* Ga5ZnCu9Y3 (C2/c, no. 15), distant dopant pair: DFT-HSE06 mean density of states in a window of roughly ±0.4 eV centred on EF 0.389 states/eV per atom
* PtPdCaGe2(100) surface (I-4m2, no. 119), 6.4 Å thick layer: DFT-HSE06 mean density of states in a window of roughly ±0.2 eV centred on EF 0.285 states/eV per atom
* GaRh3 (Pm-3m, no. 221): DFT-r2SCAN a-axis lattice constant 3.806 angstrom, calculated density 11.40 g cm⁻³, mean nearest-neighbour distance 2.691 angstrom, shortest interatomic distance 2.691 angstrom
* K2TiF5 (Immm), (100) surface, 8.0 Å film: DFT-HSE06 calculated bandgap 2.61 eV
* ZnPd4La (Cmmm, no. 65), neutral La_i, 36-atom supercell: r2SCAN+SOC mean density of states in a window of roughly ±0.4 eV centred on EF 0.367 states/eV per atom
* 4H hexagonal Ag: SCC-DFTB (tight binding) mean density of states in a window of roughly ±0.2 eV centred on EF 0.347 states/eV per atom, Fermi velocity averaged over the Fermi surface 11.31 10⁵ m/s
* Th2PAsO (P2/m): DFT-PBEsol formation energy -1.87 eV/atom
* TaMo2VS8 (Pmm2, no. 25), Bi_Mo (site 2 of 2), sublattice concentration 1/4: DFT (LDA) mean density of states in a window of roughly ±0.4 eV centred on EF 0.462 states/eV per atom
* GaIn3P2Sb2 (R3m, no. 160), neutral Ga_In (next to 4 P), 32-atom supercell: DFT-r2SCAN average outward breathing displacement of the defect's nearest neighbours -0.125 angstrom, max. displacement of host atoms 0.138 angstrom
* Ru5Mo2(10-11) surface (R-3m, no. 166), 9.3 Å thick layer: r2SCAN+D3(BJ)-ATM+SOC E_vac − EF 4.46 eV
* Mn2PuSi2(100) surface (I4/mmm, no. 139), 5.7 Å thick layer: DFT-PBEsol (remark: doubtful) mean nearest-neighbour distance 2.424 angstrom, geometric slab thickness excluding atomic radii 3.795 angstrom, shortest interatomic distance 2.282 angstrom
* SnZr2Mg(100) surface (I4/mmm, no. 139), 8.6 Å thick layer: WC (remark: doubtful: it includes the strain energy of another functional's geometry) surface energy γ 1.50 J m-2
* Cd5MgHg2Te8 (Pm, no. 6): PET-OMat-S (machine-learned potential) formation energy -0.44 eV/atom
* Sr2CuO2ClI (I4mm), (100) surface, 4.0 Å film: DFT-r2SCAN surface energy γ 0.68 J m-2
* Nb2SrBa3O9 (P-3m1, no. 164), Rb_Ba (12-fold site), sublattice concentration 1/9: DFT-r2SCAN a-axis lattice constant 6.009 angstrom, lattice parameter c 7.465 angstrom, average nearest-neighbor distance at the 12-coordinate dopant site 3.076 angstrom, relative variation of the volume per atom -0.682 %
* AlGa4P4As (I-4m2, no. 119), neutral Al_P (next to 2 Al and 2 Ga), 50-atom supercell: HISS calculated occupied-unoccupied gap 0.747 eV, M_tot per cell 2 Bohr magnetons, maximum spin magnetic moment on a single atom 0.307 Bohr magnetons